At the PBEsol level, Fe1 Pt5 (P4/mmm) (collinear up-up-down state) shows a net moment of 0.2 μB per atom.
At the HSEsol level, Al1 Sc3 (Pm-3m) (with the lattice vectors of Sc3Sn) shows a calculated band gap of 0.0 eV.
According to r2SCAN, Na2ZnBr4 (Cmmm) has a mean electron mass of 0.40 electron masses.
At the optB88-vdW level, Sn5Pb4Si (Cm) shows a volume of 38 Å³ per atom.
At the MACE-MPA-0 (machine-learned potential) level, V7Ir (I4/mmm) shows a bulk modulus of 211 GPa.
According to r2SCAN+rVV10, F3 Ga1 V1 (Pm-3m) ((001) in-plane biaxial strain of +1%) has a volume of 14 Å³ per atom.
According to optB88-vdW, TaMo2WTe8 (Imm2) has a density of states within about 0.4 eV of the Fermi level of 0.350 states/eV per atom.
According to PET-OMat-S (machine-learned potential), La3Cu3Sb4 (I-43d) (-0.75% biaxial strain in the (110) plane) has a volume of 24 Å³ per atom.